Computed values

[transition-state theory on optB88-vdW//r2SCAN+rVV10] OH-terminated amorphous Al2O3 (7.2 OH nm⁻²), reaction [C2H3O2]* + WCl5 → Cl* + [C2H3O2]WCl4* at a full inhibitor layer of acetic acid (bound by AcOH + OH* → C2H3O2* + H2O; 5.4 per nm²), in-plane cell area 1.11 nm², pressure of the gas 10 Pa (remark: not checked against measurements; from a constrained structure, not a true saddle; one patch of a glass that a learned potential made; the reference layer relaxed to a lower form; the slab has a lower form; with estimated vibrations): Arrhenius activation energy for reaction from the adsorbed state (400 °C) = 2.27 eV, log10 of the first-order rate constant for reaction of the adsorbed species, in s⁻¹, at 400 °C = -3.8, log10(forward TOF / s⁻¹) at 400 °C, without the back reaction = -8.7
[transition-state theory on optB88-vdW//r2SCAN+rVV10] clean W(110) surface, reaction Mo(PhEt)2 → C16H19Mo* + H* (by C-H scission; Mo(PhEt)2 = bis(ethylbenzene)molybdenum) at a full inhibitor layer of aniline (bound by aniline → C6H6N* + ½ H2; 2.0 per nm²), less one molecule per cell,, in-plane cell area 1.48 nm², pressure of the gas 10 Pa (remark: not checked against measurements; with estimated vibrations): Arrhenius activation energy for reaction from the adsorbed state (250 °C) = 0.40 eV, log10 of the first-order rate constant for reaction of the adsorbed species, in s⁻¹, at 250 °C = 9.2, log10 of the reverse rate constant in s⁻¹ at 250 °C = 9.2
[transition-state theory on r2SCAN+rVV10] bare Cu(111), reaction AlMe3 → AlMe2* + Me* (AlMe3 = trimethylaluminium) at a full inhibitor layer of acetic acid (bound by AcOH → C2H3O2* + ½ H2; 6.7 per nm²), less one molecule per cell,, 1.48 nm² cell, gas at 10 Pa (remark: not checked against measurements; from a constrained structure, not a true saddle; the inhibitors move aside, over an unknown barrier; the true top may be higher; with estimated vibrations): Arrhenius activation energy for reaction from the adsorbed state (250 °C) = 0.84 eV, log10(ν / s⁻¹) of the reaction out of the adsorbed state at 250 °C = 13.1, log10 of the first-order rate constant for reaction of the adsorbed species, in s⁻¹, at 250 °C = 5.0, log10 of the reverse rate constant in s⁻¹ at 250 °C = -4.2, decadic logarithm of the reaction probability per incident molecule at 250 °C = -0.7
[transition-state theory on ωB97M-V//r2SCAN+rVV10] amorphous HfO2 with 6.7 OH per nm², reaction [C2H3O2]* + Hf(OtBu)4 → OtBu* + [C2H3O2]Hf(OtBu)3* (Hf(OtBu)4 = tetrakis(tert-butoxo)hafnium) at a full inhibitor layer of acetic acid (bound by AcOH + OH* → C2H3O2* + H2O; 6.7 per nm²), 1.19 nm² cell, gas at 10 Pa (remark: not checked against measurements; crowded by its periodic images; from a constrained structure, not a true saddle; one patch of a glass that a learned potential made; other bonds change too; with estimated vibrations): Arrhenius activation energy for reaction from the adsorbed state (250 °C) = 2.13 eV, log10 of the first-order rate constant for reaction of the adsorbed species, in s⁻¹, at 250 °C = -7.4, log10(forward TOF / s⁻¹) at 250 °C, without the back reaction = -14.5
[transition-state theory on rev-vdW-DF2//r2SCAN+rVV10] OH-terminated amorphous SiO2 (4.1 OH nm⁻²), reaction [C5H13O2Si]* + Ru(tmm)(CO)3 → [C5H13O2Si]Ru(tmm)(CO)2* + CO (Ru(tmm)(CO)3 = tricarbonyl(trimethylenemethane)ruthenium) at a full inhibitor layer of trimethoxy(propyl)silane (bound by Si(nPr)(OMe)3 + H* → SiC5H13O2* + CH4O; 2.8 per nm²), in-plane cell area 1.45 nm², pressure of the gas 10 Pa (remark: not checked against measurements; an unconfirmed saddle; one patch of a glass that a learned potential made; the slab has a lower form; with estimated vibrations): Arrhenius activation energy for reaction from the adsorbed state (250 °C) = 1.71 eV, log10 of the first-order rate constant for reaction of the adsorbed species, in s⁻¹, at 250 °C = -4.5, log10 of the reverse rate constant in s⁻¹ at 250 °C = 9.7, decadic logarithm of the reaction probability per incident molecule at 250 °C = -19.3
[transition-state theory on r2SCAN+rVV10] OH-terminated amorphous TiO2 (4.1 OH nm⁻²), reaction O-H* + HfCl4 → O-HfCl3* + HCl at a full inhibitor layer of acetylacetone (enol) (bound by Hacac + OH* → C5H7O2* + H2O; 2.0 per nm²), in-plane cell area 1.46 nm², pressure of the gas 10 Pa (remark: not checked against measurements; one patch of a glass that a learned potential made; with estimated vibrations): Arrhenius activation energy for reaction from the adsorbed state (250 °C) = 0.77 eV, log10(ν / s⁻¹) of the reaction out of the adsorbed state at 250 °C = 13.1, log10 of the first-order rate constant for reaction of the adsorbed species, in s⁻¹, at 250 °C = 5.7, log10 of the reverse rate constant in s⁻¹ at 250 °C = 9.1, −kB d ln k_des/d(1/T) of the gaseous product at 250 °C = 0.42 eV, log10(A_des / s⁻¹) for the gaseous product at 250 °C = 15.8
[transition-state theory on ωB97M-V//r2SCAN+rVV10] a-Si3N4 surface bearing 4.3 NH2 groups and 4.3 NH groups per nm², reaction N-H* + MoO2Cl2 → N-MoO2Cl* + HCl at a full inhibitor layer of CF3COOH (bound by CF3COOH + NH2* → C2O2F3* + NH3; 3.4 per nm²), in-plane cell area 1.16 nm², pressure of the gas 10 Pa (remark: not checked against measurements; its edge-sharing tetrahedra may be unusually reactive; one patch of a glass that a learned potential made; the slab has a lower form; with estimated vibrations): Arrhenius activation energy for reaction from the adsorbed state (400 °C) = 1.43 eV, log10 of the first-order rate constant for reaction of the adsorbed species, in s⁻¹, at 400 °C = 2.5, log10 of the reverse rate constant in s⁻¹ at 400 °C = 10.3, decadic logarithm of the reaction probability per incident molecule at 400 °C = -9.2
[transition-state theory on optB88-vdW//r2SCAN+rVV10] clean Ru(0001) surface, reaction HfCl4 → HfCl3* + Cl* at a full inhibitor layer of pivalic acid (bound by tBuCOOH → C5H9O2* + ½ H2; 3.8 per nm²), in-plane cell area 1.57 nm², pressure of the gas 10 Pa (remark: not checked against measurements; from a constrained structure, not a true saddle; the top may be a constrained point on the way into the layer; with estimated vibrations): Arrhenius activation energy for reaction from the adsorbed state (250 °C) = 0.41 eV, log10 of the first-order rate constant for reaction of the adsorbed species, in s⁻¹, at 250 °C = 8.1, log10 of the reverse rate constant in s⁻¹ at 250 °C = 3.1, decadic logarithm of the reaction probability per incident molecule at 250 °C = -6.0
[transition-state theory on HSE06-D3(BJ)//r2SCAN+rVV10] amorphous WO3 with 4.1 OH per nm² (a model of tungsten's native oxide), reaction O-H* + Ru(EtCp)2 → O-Ru(EtCp)* + EtCpH (Ru(EtCp)2 = bis(ethylcyclopentadienyl)ruthenium) at a full inhibitor layer of (dimethylamino)trimethylsilane (bound by SiMe3(NMe2) + H* → SiC3H9* + C2H7N; 2.7 per nm²), 1.46 nm² cell, gas at 10 Pa (remark: not checked against measurements; a higher saddle may lie on the way; an unconfirmed saddle; one patch of a glass that a learned potential made; with estimated vibrations): Arrhenius activation energy for reaction from the adsorbed state (250 °C) = 3.95 eV, log10 of the first-order rate constant for reaction of the adsorbed species, in s⁻¹, at 250 °C = -24.9, log10 of the reverse rate constant in s⁻¹ at 250 °C = 9.8, decadic logarithm of the reaction probability per incident molecule at 250 °C = -37.0
[transition-state theory on rev-vdW-DF2//r2SCAN+rVV10] bare TiN(100), reaction Ru(EtCp)2 → C14H17Ru* + H* (by C-H scission, on the surface's metal atoms; Ru(EtCp)2 = bis(ethylcyclopentadienyl)ruthenium) at a full inhibitor layer of benzotriazole (bound by benzotriazole → C6H4N3* + ½ H2; 5.0 per nm²), 1.78 nm² cell, gas at 10 Pa (remark: not checked against measurements; from a constrained structure, not a true saddle; with estimated vibrations): Arrhenius activation energy for reaction from the adsorbed state (250 °C) = 5.05 eV, log10 of the first-order rate constant for reaction of the adsorbed species, in s⁻¹, at 250 °C = -35.2, decadic logarithm of the reaction probability per incident molecule at 250 °C = -48.5
[transition-state theory on r2SCAN+rVV10] clean TiSi2(001) with the C54 structure, reaction [C6H6N]* + MoCl5 → Cl* + [C6H6N]MoCl4 at a full inhibitor layer of aniline (bound by aniline → C6H6N* + H*; 4.5 per nm²), in-plane cell area 1.57 nm², pressure of the gas 10 Pa (remark: not checked against measurements; from a constrained structure, not a true saddle; the adsorbed precursor is ionized, so this holds only at about one per cell; the slab has a lower form; with estimated vibrations): Arrhenius activation energy for reaction from the adsorbed state (400 °C) = 1.72 eV, log10(ν / s⁻¹) of the reaction out of the adsorbed state at 400 °C = 12.6, log10 of the first-order rate constant for reaction of the adsorbed species, in s⁻¹, at 400 °C = -0.2
[transition-state theory on rev-vdW-DF2//r2SCAN+rVV10] clean Mo(110) surface, reaction [C4H9O3P]H* + MoO2Cl2 → [C4H9O3P]MoOCl2(OH)* at a full inhibitor layer of butylphosphonic acid (bound by BuPO3H2 → PC4H10O3* + ½ H2; 5.9 per nm²), in-plane cell area 1.54 nm², pressure of the gas 10 Pa (remark: not checked against measurements; a higher saddle may lie on the way; the adsorbed precursor is ionized, so this holds only at about one per cell; with estimated vibrations): Arrhenius activation energy for reaction from the adsorbed state (400 °C) = 3.05 eV, log10 of the first-order rate constant for reaction of the adsorbed species, in s⁻¹, at 400 °C = -11.4
[transition-state theory on r2SCAN+rVV10] Si(100)-2×1:H, with a single H on every dimer atom, reaction Si-H* + Hacac → Si-acac* + H2 (Hacac = acetylacetone (enol)), in-plane cell area 1.18 nm², pressure of the gas 10 Pa (remark: this method missed its lab check on sticking probabilities; a higher saddle may lie on the way): Arrhenius activation energy for reaction from the adsorbed state (250 °C) = 1.18 eV, log10(ν / s⁻¹) of the reaction out of the adsorbed state at 250 °C = 12.4, log10 of the first-order rate constant for reaction of the adsorbed species, in s⁻¹, at 250 °C = 1.0, log10 of the reverse rate constant in s⁻¹ at 250 °C = -2.5, decadic logarithm of the reaction probability per incident molecule at 250 °C = -13.3
[transition-state theory on rev-vdW-DF2//r2SCAN+rVV10] clean Pt(111) surface, reaction Mo(PhEt)2 → C16H19Mo* + H* (by C-H scission; Mo(PhEt)2 = bis(ethylbenzene)molybdenum), in-plane cell area 1.07 nm², pressure of the gas 10 Pa (remark: this method missed its lab check on sticking probabilities; crowded by its periodic images; the adsorbed molecule has a nearly broken bond; with estimated vibrations): Arrhenius activation energy for reaction from the adsorbed state (250 °C) = 1.21 eV, log10 of the first-order rate constant for reaction of the adsorbed species, in s⁻¹, at 250 °C = 3.7
[transition-state theory on HSE06-D3(BJ)//r2SCAN+rVV10] hydroxylated monoclinic ZrO2(-111), with 4.5 bridging OH per nm², reaction O-H* + Ru(EtCp)2 → O-Ru(EtCp)* + EtCpH (Ru(EtCp)2 = bis(ethylcyclopentadienyl)ruthenium) at a full inhibitor layer of 3-hexyne (bound by hexyne + H* → C6H11*; 3.0 per nm²), less one molecule per cell,, 1.33 nm² cell, gas at 10 Pa (remark: not checked against measurements; the reference layer relaxed to a lower form; with estimated vibrations): Arrhenius activation energy for reaction from the adsorbed state (250 °C) = 2.17 eV, log10 of the first-order rate constant for reaction of the adsorbed species, in s⁻¹, at 250 °C = -8.4, log10 of the reverse rate constant in s⁻¹ at 250 °C = 12.7, −kB d ln k_des/d(1/T) of the gaseous product at 250 °C = 0.91 eV, log10 of the desorption rate constant of the gaseous product in s⁻¹ at 250 °C = 11.2, decadic logarithm of the reaction probability per incident molecule at 250 °C = -21.5